Calculated properties

| Compound | Space group | System | Functional | Workfunction [eV] |
|---|---|---|---|---|
| TaFePt2(2 1 3) surface | I4/mmm | - | r²SCAN | 4.8 |
| Ho2Rh3Si5 | Ibam | (211) surface | r²SCAN | 4.2 |
| NiRhSn4(1 0 0) surface | I422 | spin-restricted | r²SCAN | 4.3 |
| Nb5N6 | P63/mcm | (11-23) surface | r²SCAN | 3.8 |
| Nd3Pt2(10-11) surface | R-3 | - | r²SCAN+rVV10 | 3.1 |
| WNiP2 | P63/mmc | (10-14) surface, no spin | r²SCAN | 5.0 |
| InGe6Se8(0001) surface | R-3 | - | r²SCAN+rVV10 | 5.5 |
| La3Ru8B6(1 1 3) surface | Fmmm | - | PBEsol | 3.4 |
| CrTaSe5(1 0 1) surface | P2_1/m | - | r²SCAN+rVV10 | 5.2 |
| Sr8Pd23TaO32(1 0 0) surface | Imm2 | - | r²SCAN | 3.5 |
| CaRuSi(0 0 1) surface | P4/nmm | - | r²SCAN | 2.5 |
| HgGeTe(11-20) surface | P3m1 | - | r²SCAN+rVV10 | 4.5 |
| BaPd3Zn2(10-10) surface | P6/mmm | - | r²SCAN | 2.5 |
| NbNiB2(0 0 1) surface | Pnma | spin-restricted | r²SCAN | 4.7 |
| TiBe4(1 1 2) surface | I4/mmm | - | r²SCAN | 4.8 |
| Heusler Ni2NbGa(2 1 1) surface | Fm-3m | spin-restricted | r²SCAN | 4.4 |
| FeCo6Al5 | Cmmm | (131) surface | RPBE | 4.2 |
| Ni7PdSi8(-1 1 1) surface | P-1 | spin-restricted | PBEsol | 4.6 |
| Co2FeAl | Fm-3m | (331) surface | RPBE | 4.3 |
| Ba2AlGe2 | Immm | (211) surface | r²SCAN | 3.1 |
| Fe5Ni3(1 1 3) surface | P4/mmm | - | r²SCAN | 4.6 |
| Zr5TaC6(1 3 1) surface | C2/m | - | r²SCAN | 3.7 |
| LaNiGa(0 1 1) surface | P2_1/c | spin-restricted | r²SCAN | 2.6 |
| HgSn2As2(10-14) surface | R-3m | - | r²SCAN+rVV10 | 4.7 |